According to rev-vdW-DF2//r²SCAN+rVV10, the reaction GaCl2* → GaCl* + Cl* (decomposition of an adsorbed fragment; the group's Cl moves to a surface Si atom that is three or more bonds from its site, and its Ga atom bonds to a surface Si atom that is two bonds from its site) at the two atoms of one dimer (Si-GaCl2 and Si-Cl) on clean Si(001)-(2×1) apart from the reaction site (2.36 nm² cell) (remark: not checked against measurements; the reference surface isn't in its lowest form) has a reaction energy (to the product, at the best site found) of -1.02 eV.

According to harmonic transition-state theory on rev-vdW-DF2, the reaction Ru(cyclo[C(CHCH3)CHCHCHCH])(dmpd)* → Ru(dmpd)* + cyclo[C(CHCH3)CHCHCHCH]* on Ru(10-11) (dmpd: 2,4-dimethylpentadienyl) (remark: this method missed its lab check on barriers; close to its periodic image, so may depend on the cell's size; the barrier may be too low, as DFT didn't follow the whole path; the saddle is mainly another motion than the bond's breaking) has a log10 of the forward rate constant in s⁻¹ (200 °C) of 9.7, a log10 of the forward rate constant in s⁻¹ (300 °C) of 10.2 and a log10 of the forward rate constant in s⁻¹ (400 °C) of 10.6.

At the rev-vdW-DF2 level, CHCHCHCHC on Ni(111) shows a shortest bond from adsorbate C to surface Ni of 1.81 Å, a shortest bond from adsorbate H to surface Ni of 1.78 Å, a longest C-C bond length within the adsorbate of 1.43 Å and a longest C-H bond length within the adsorbate of 1.16 Å.

According to rev-vdW-DF2, the reaction between surface-bound Al(CH<sub>3</sub>) and H that leaves Al and CH<sub>4</sub> adsorbed on the (0001) plane of cobalt (remark: this method missed its lab check) has an activation barrier from the separately adsorbed reactants of 1.94 eV.

At the transition-state theory on rev-vdW-DF2//r²SCAN+rVV10 level, the reaction O-H* + HfCp(NMe2)3 → O-Hf(C5H5)(NMe2)2* + HNMe2 (HfCp(NMe2)3 = (cyclopentadienyl)tris(dimethylamido)hafnium) at a full inhibitor layer of butylamine (bound by BuNH2 + OH* → C4H10N* + H2O; 4.2 per nm²), less one molecule per cell, on amorphous HfO<sub>2</sub> with 6.7 OH/nm² (1.19 nm² cell, gas at 10 Pa) (remark: not checked against measurements; a surface atom is drawn up, over an unknown barrier; from a constrained structure, not a true saddle; one patch of a glass that a learned potential made; the top may be a constrained point on the way into the layer; with estimated vibrations) shows a log10 of the rate constant of the reaction from the adsorbed state in s⁻¹ (250 °C) of -5.5.

At the transition-state theory on RPBE//r²SCAN+rVV10 level, the etch step *Al + *NH2 + HCl(g) + H2O(g) → *Al-Cl + H2O(g) + NH3(g) (HCl turning NH2 into NH3, with H2O as the proton's relay) on AlN(0001) (0.75 ML NH<sub>2</sub> + 0.25 ML NH<sub>3</sub>, occupying all Al top sites) (1.00 nm² cell) (remark: not checked against measurements; the polar slab has an unscreened field) shows a log10 of the rate constant of crossing the barrier in s⁻¹ (from an intermediate, 25 °C) of -5.3, a log10 of the rate constant of crossing the barrier in s⁻¹ (from an intermediate, 250 °C) of 2.8 and a log10 of the rate constant of crossing the barrier in s⁻¹ (from an intermediate, 600 °C) of 7.2.

According to rev-vdW-DF2//r²SCAN+rVV10, the reaction Ru(acac)2(CO)2 → Ru(acac)2(CO)* + CO (Ru(acac)2(CO)2 = bis(acetylacetonato)dicarbonylruthenium) on amorphous SiO<sub>2</sub> with 4.1 OH/nm² (1.45 nm² cell) (remark: r2SCAN+rVV10 missed its lab check on barriers; one patch of a glass that a learned potential made; the slab has a lower form) has an activation barrier (from the adsorbed state) of 2.13 eV and a transition-state energy (relative to the separated reactants) of 0.91 eV.

At the r2SCAN meta-GGA level, an O atom (bonded to 1 In, 1 Ga and 2 Zn; 3.86 Å from the defect) at interstitial H (charge +1; as a hydroxyl; nearest metals Ga at 2.4 Å, In at 2.7 Å, Ga at 2.8 Å, Zn at 2.9 Å and In at 3.5 Å) in amorphous InGaZnO<sub>4</sub> with a low mass density of 5.53 g cm⁻³ (remark: such values missed their lab check; a learned potential made the glass) shows a quadrupole coupling C_Q of ¹⁷O of -1.77 MHz and a field-gradient asymmetry η of 0.58.

According to HSE06 hybrid DFT, F on O's site in amorphous In-Ga-Zn oxide (In:Ga:Zn = 1:3:2) (at an O site originally bonded to Ga at 1.87 Å, In at 2.07 Å, In at 2.07 Å, Fermi level at the conduction band minimum, against ½F2 and ½O2) (remark: a learned potential made the glass; not checked against measurements; one site in one model) has a formation energy (charge +1) of -0.53 eV.

According to r²SCAN+rVV10//rev-vdW-DF2, the reaction CH2N(CH2)CH2C(CH2)O* → CH2C(CH2)O* + CH2NCH2* on Cu(111) (remark: the same calculation in rev-vdW-DF2 missed its lab check) has an activation barrier from the adsorbed reactant of 0.94 eV.

According to r²SCAN ΔSCF on r²SCAN+rVV10 geometries, a W atom (in F5W; bonded to 5 F, and to Si of the surface) of reacted WF6 (split into F5W (on Si) and F (on Si)) on clean (010) face of orthorhombic NiSi (Pnma, shortest axis b) (coverage 0.89 per nm²) (remark: not checked against measurements; the thin slab distorts; the surface is metastable, as it has a lower form; other products may be lower; less sure for a transition metal in a compound) has a core-level W 4f7/2 binding-energy shift (relative to W bonded to 6 F in gaseous WF6, after adding the adsorbate-free surface's work function) of -7.38 eV, an initial-state part of the W 4f7/2 shift (relative to W bonded to 6 F in gaseous WF6, after adding the adsorbate-free surface's work function) of -2.71 eV and a final-state (screening) part of the W 4f7/2 shift (relative to W bonded to 6 F in gaseous WF6, after adding the adsorbate-free surface's work function) of -4.67 eV.

According to HSE06 on r²SCAN geometries, a Zn atom (bonded to 4 O; 3.72 Å from the defect) at an O vacancy holding one H (charge +1; as H on metal; the missing O was bonded to 2 In and 2 Zn; nearest metals Zn at 1.8 Å, In at 2.2 Å, In at 2.4 Å, Zn at 2.6 Å and Zn at 3.0 Å) in a-InZnO (In:Zn = 1:3) (remark: such values missed their lab check; a learned potential made the glass) has a quadrupole coupling C_Q of ⁶⁷Zn of -27.0 MHz.

According to rev-vdW-DF2, SiHI<sub>2</sub> on Si-terminated tetragonal MoSi<sub>2</sub>(112) with 12.1 preadsorbed O atoms per nm² (1.24 nm² cell) (remark: the surface itself rearranges; the layer has a lower arrangement that the search missed; may include a further rebuilding of the surface) has a shortest bond from adsorbate I to surface Si of 2.97 Å, a shortest bond from adsorbate Si to surface Si of 2.41 Å, a longest I-Si bond length within the adsorbate of 2.51 Å and a Si-H bond length within the adsorbate of 1.50 Å.

At the transition-state theory on r²SCAN+rVV10 level, MoO2Cl2 adsorbed on a full inhibitor layer of 3-hexyne (bound by hexyne → C6H9* + ½ H2; 3.3 per nm²) on bare Mo(110) (1.54 nm² cell) (remark: not checked against measurements; the adsorbed precursor is ionized, so this holds only at about one per cell; with estimated vibrations) shows a Arrhenius activation energy of molecular desorption (400 °C) of 0.53 eV, a log10 of the prefactor of molecular desorption in s⁻¹ (400 °C) of 16.4, a log10 of the rate constant of molecular desorption in s⁻¹ (250 °C) of 11.3, a log10 of the rate constant of molecular desorption in s⁻¹ (400 °C) of 12.4 and a log10 of the rate constant of molecular desorption in s⁻¹ (550 °C) of 13.1.

At the r²SCAN ΔSCF level, a hydroxyl's O at an O vacancy holding two H (charge +2) in amorphous In-Ga-Zn oxide (In:Ga:Zn = 3:1:2) (remark: a learned potential made the glass; without the cell's charged background, about 0.2 eV higher per unit of positive charge; some sites include a lasting rearrangement of the glass) shows a core-level O 1s binding-energy shift (relative to its element's mean in the defect-free film, mean over 5 sites) of 1.42 eV, a core-level O 1s binding-energy shift (relative to its element's mean in the defect-free film, lowest of 5 sites) of 1.20 eV and a core-level O 1s binding-energy shift (relative to its element's mean in the defect-free film, highest of 5 sites) of 2.10 eV.

At the HSE06 on r²SCAN+rVV10 geometries level, a vacuum-separated ZrO<sub>2</sub> (100) slab containing 6 cation layers and constructed from the monoclinic structure (space group P21/c) (with 2 HCl taken up on each face per 28 Å² cell) (remark: not checked against measurements) shows a surface energy (mean of both faces, relative to the crystal and free HCl at 0 K) of -0.1 J/m², an energy relative to the bulk monoclinic (P21/c) phase and free HCl at 0 K of -31.4 meV per cation and an energy change from the bare film (per HCl taken up, negative if favorable) of -1.498 eV.